Computed values

r2SCAN predicts that LiZrBi in P4/nmm has an incompressibility of 36 GPa.

MACE-MPA-0 (machine-learned potential) predicts that BaCa₂MgO in #123 has an incompressibility of 32 GPa.